Computed values

Compound; Symmetry; System; Theory; Remark; Result
NbWS₄; R3m, No. 160; -; rev-vdW-DF2; -; density of states N(E) averaged over approximately EF ± 0.2 eV 0.446 states/eV per atom
MoTe2; -; sheet, +0.8% biaxial strain in its plane; mBEEF; -; density of states N(E) averaged over approximately EF ± 0.2 eV 0.148 states/eV per atom
FeCoAl; P6₃/mmc, No. 194; -; GGA-PBEsol; -; "density of states N(E) averaged over approximately EF ± 0.2 eV 0.854 states/eV per atom; spin polarisation of the electronic states near the Fermi level -42.64 %; max. atomic spin moment ms 2.296 μ_B"
RhNi₂Pt₂; C2/m, No. 12; -; LDA; doubtful: the smearing may have much effect on the result; "density of states N(E) averaged over approximately EF ± 0.2 eV 1.972 states/eV per atom; spin polarisation of the electronic states near the Fermi level -4.07 %; max. atomic spin moment ms 0.257 μ_B"
Os2Fe4GaSn; Amm2; -1.2% biaxial strain in the (010) plane; LAK; -; "density of states N(E) averaged over approximately EF ± 0.2 eV 0.428 states/eV per atom; spin polarisation of the electronic states near the Fermi level -20.50 %; max. atomic spin moment ms 2.884 μ_B"
orthorhombic CrB; -; [001]–[100] shear strain: +4.5%; HSE06; -; "density of states N(E) averaged over approximately EF ± 0.2 eV 0.416 states/eV per atom; mean Fermi velocity ⟨vF⟩ 4.876 10⁵ m/s; total energy per atom referenced to zero strain 16.21 meV per atom; shear stress component 14.33 GPa"
Pt3Si; C2/m; -1% biaxial strain in the (100) plane; r²SCAN; -; "density of states N(E) averaged over approximately EF ± 0.2 eV 0.191 states/eV per atom; total energy per atom referenced to zero strain 2.840 meV per atom; mean in-plane stress (negative in compression) -3.066 GPa"
CeGa; Cmcm, No. 63; -; optB88-vdW+SOC; -; "density of states N(E) averaged over approximately EF ± 0.2 eV 3.246 states/eV per atom; max. atomic spin moment ms 0.735 μ_B; largest magnitude of the atomic orbital moment μL 0.455 μ_B"
Zr₂PtCo₃Si₄; P4̄m2, No. 115; -; AM05; -; density of states N(E) averaged over approximately EF ± 0.2 eV 0.490 states/eV per atom
Ag₅Li₃; P4/mmm, No. 123; -1% isotropic strain within the (110) plane; GGA-PBEsol; -; "density of states N(E) averaged over approximately EF ± 0.2 eV 0.337 states/eV per atom; total energy per atom referenced to zero strain 0.811 meV per atom; mean in-plane stress (negative in compression) -0.618 GPa"
Ba2AgHg4Sb3; P-4m2; on the lattice of Ba2AgAu4Sb3; HSE06; doubtful; density of states N(E) averaged over approximately EF ± 0.2 eV 0.301 states/eV per atom
Ta₆VRu; I4/mmm, No. 139; -; optB86b-vdW; -; density of states N(E) averaged over approximately EF ± 0.2 eV 0.963 states/eV per atom